{"formula": "Li2Pb", "sg": "Fd-3m", "xc": "PET-OMat-S (machine-learned potential)", "minimum optical phonon frequency ω_min at the Γ point (imaginary modes negative) [cm-1]": 53.40}
{"formula": "Si2GeSn", "sg": "Pmm2", "case": "+3% biaxial strain parallel to (001), zero out-of-plane strain", "xc": "GFN1-xTB (tight binding)", "minimum optical phonon frequency ω_min at the Γ point (imaginary modes negative) [cm-1]": 71.47}
{"formula": "wurtzite AlN", "sg": "P63mc", "case": "-1.5% biaxial strain in the (0001) plane", "xc": "DFT-PBE", "minimum optical phonon frequency ω_min at the Γ point (imaginary modes negative) [cm-1]": 231.4}
{"formula": "orthorhombic SiS2", "sg": "Ibam", "case": "+2.4% biaxial strain in the (001) plane", "xc": "r²SCAN+D4", "minimum optical phonon frequency ω_min at the Γ point (imaginary modes negative) [cm-1]": 64.95, "average ε_∞": 3.670, "direction-averaged n(0)": 1.916}
{"formula": "NbTe2", "case": "sheet", "xc": "CHGNet 0.3.0 (machine-learned potential)", "minimum optical phonon frequency ω_min at the Γ point (imaginary modes negative) [cm-1]": 71.50}
{"formula": "In3NTe3", "sg": "P-62m", "xc": "DFT-PBE", "minimum optical phonon frequency ω_min at the Γ point (imaginary modes negative) [cm-1]": -82.76}
{"formula": "TiNbRu2", "sg": "P4/mmm", "case": "uniaxial [110] strain of -0.75%", "xc": "DFT-r2SCAN", "minimum optical phonon frequency ω_min at the Γ point (imaginary modes negative) [cm-1]": 140.7}
{"formula": "Th3Ge2", "sg": "P4/mbm", "case": "-2.25% (001) biaxial strain", "xc": "DFT-PBEsol", "minimum optical phonon frequency ω_min at the Γ point (imaginary modes negative) [cm-1]": 61.01}
{"formula": "tetragonal lanthanum oxide chloride", "sg": "P4/nmm", "xc": "DFT-r2SCAN", "minimum optical phonon frequency ω_min at the Γ point (imaginary modes negative) [cm-1]": 115.0, "average ε_∞": 4.038, "direction-averaged n(0)": 2.010, "n_e − n_o": -0.059}
{"formula": "MgCd2Te3", "sg": "P3m1", "xc": "DFT-PBEsol", "minimum optical phonon frequency ω_min at the Γ point (imaginary modes negative) [cm-1]": 26.07}
{"formula": "Ba2SrPbO", "sg": "P4/mmm", "case": "+1.2% (001) biaxial strain", "xc": "PET-MAD-S 1.6 (machine-learned potential)", "minimum optical phonon frequency ω_min at the Γ point (imaginary modes negative) [cm-1]": 49.97}
{"formula": "Fe5Ga3Al2", "sg": "C2/m", "xc": "MACE-MPA-0 (machine-learned potential)", "minimum optical phonon frequency ω_min at the Γ point (imaginary modes negative) [cm-1]": 77.27}
{"formula": "Ge3C5", "sg": "P-43m", "case": "constrained to the Si3C5 lattice", "xc": "DFT-PBE", "minimum optical phonon frequency ω_min at the Γ point (imaginary modes negative) [cm-1]": 231.6}
{"formula": "KNbO3", "sg": "Pm-3m", "case": "-0.75% biaxial strain in the (110) plane", "xc": "SevenNet-0+D3(BJ) (machine-learned potential)", "minimum optical phonon frequency ω_min at the Γ point (imaginary modes negative) [cm-1]": -184.6}
{"formula": "SnGe2SiO8", "sg": "Immm", "xc": "PET-MAD-S 1.6 (machine-learned potential)", "minimum optical phonon frequency ω_min at the Γ point (imaginary modes negative) [cm-1]": 25.16}
{"formula": "hafnium(III) nitride", "sg": "P63/mmc", "xc": "DFT-r2SCAN", "minimum optical phonon frequency ω_min at the Γ point (imaginary modes negative) [cm-1]": 127.0}
{"formula": "rock-salt germanium carbide", "sg": "Fm-3m", "case": "-3% (001) biaxial strain", "xc": "DFT (LDA)", "minimum optical phonon frequency ω_min at the Γ point (imaginary modes negative) [cm-1]": -268.5}
{"formula": "IrCo5", "sg": "C2/m", "xc": "SevenNet-0 (machine-learned potential)", "minimum optical phonon frequency ω_min at the Γ point (imaginary modes negative) [cm-1]": 93.39}
{"formula": "AlIn2GaAs4", "sg": "P-42m", "case": "-0.8% uniaxial strain along [001]", "xc": "SevenNet-l3i5 (machine-learned potential)", "minimum optical phonon frequency ω_min at the Γ point (imaginary modes negative) [cm-1]": 52.00}
{"formula": "CsBrF6", "sg": "R-3", "case": "-2.25% uniaxial strain along [0001], other dimensions held", "xc": "DFT-PBEsol", "minimum optical phonon frequency ω_min at the Γ point (imaginary modes negative) [cm-1]": 45.37, "average ε_∞": 2.435, "direction-averaged n(0)": 1.560, "n_e − n_o": 0.028}
{"formula": "aluminum(III) oxide", "sg": "C2/m", "case": "constrained to the Ga2O3 lattice", "xc": "DFT-PBE", "minimum optical phonon frequency ω_min at the Γ point (imaginary modes negative) [cm-1]": 135.9}
{"formula": "VS2", "case": "sheet, +1% biaxial strain in its plane", "xc": "SevenNet-l3i5+D3(BJ) (machine-learned potential)", "minimum optical phonon frequency ω_min at the Γ point (imaginary modes negative) [cm-1]": 190.9}
{"formula": "InAlP2", "sg": "P-4m2", "case": "+1.6% biaxial strain in the (001) plane, other dimensions held", "xc": "DFT (LDA)", "minimum optical phonon frequency ω_min at the Γ point (imaginary modes negative) [cm-1]": 103.5}
{"formula": "InGaS2", "case": "two-dimensional structure", "xc": "DFT-r2SCAN", "minimum optical phonon frequency ω_min at the Γ point (imaginary modes negative) [cm-1]": 56.97}
{"formula": "TiWNiCu", "sg": "P4mm", "xc": "PET-OMat-S (machine-learned potential)", "minimum optical phonon frequency ω_min at the Γ point (imaginary modes negative) [cm-1]": 144.4}
{"formula": "Ba2LaSbO6", "sg": "R-3", "case": "-2% (0001) biaxial strain", "xc": "DFT-PBE", "minimum optical phonon frequency ω_min at the Γ point (imaginary modes negative) [cm-1]": -47.99}
{"formula": "ScAsSe2Te", "sg": "R3m", "case": "on the lattice of ScSbSe2Te", "xc": "PBE+D3(BJ)", "minimum optical phonon frequency ω_min at the Γ point (imaginary modes negative) [cm-1]": 49.06}
{"formula": "TaNbP2", "sg": "P-6m2", "xc": "PET-OMat-S (machine-learned potential)", "minimum optical phonon frequency ω_min at the Γ point (imaginary modes negative) [cm-1]": 76.07}
{"formula": "TaNbCo6", "sg": "Fm-3m", "xc": "MACE-MPA-0 (machine-learned potential)", "minimum optical phonon frequency ω_min at the Γ point (imaginary modes negative) [cm-1]": 77.96}
{"formula": "cadmium metaarsenate", "sg": "P-31m", "case": "+1.5% biaxial strain parallel to (0001), zero out-of-plane strain", "xc": "DFT-PBEsol", "minimum optical phonon frequency ω_min at the Γ point (imaginary modes negative) [cm-1]": 123.2, "average ε_∞": 4.318, "direction-averaged n(0)": 2.078, "n_e − n_o": -0.181}
{"formula": "2H-zinc monosulfide", "case": "-0.8% (0001) biaxial strain", "xc": "DFT-PBEsol", "minimum optical phonon frequency ω_min at the Γ point (imaginary modes negative) [cm-1]": 69.62, "average ε_∞": 5.997, "lab value": "unstrained ZnS (zincblende, F-43m): electronic permittivity 5.07"}
{"formula": "AlCu", "sg": "P-6m2", "case": "+2.4% (0001) biaxial strain", "xc": "PBEsol+D3(BJ)-ATM", "minimum optical phonon frequency ω_min at the Γ point (imaginary modes negative) [cm-1]": 190.0}